Simulation summary

## KNa2TaNb2O9 (space group Pm)
GGA-PBEsol results
energy of mixing from K3TaNb2O9 and Na3TaNb2O9 in the Amm2 structure: 0.585 meV/atom